When a surface W atom (bonded to 10 W, and to O of the adsorbate; level with the adsorbate-free surface's top heavy atom; one of 6 alike) beside reacted RuO4 (split into Ru (on W) and 4 × O (on W)) on pristine W(110) (coverage 0.88 per nm²) is calculated with r²SCAN ΔSCF on r²SCAN+rVV10 geometries (remark: its lab check passed, but had no case like this; other products may be lower), the core-level W 4f7/2 binding energy (from the Fermi level, calibrated to one measured line) is 31.26 eV, the core-level W 4f7/2 binding-energy shift (relative to the substrate's own line) is -0.13 eV, the initial-state part of the W 4f7/2 shift (relative to the substrate's own line) is 0.01 eV and the final-state (screening) part of the W 4f7/2 shift (relative to the substrate's own line) is -0.14 eV.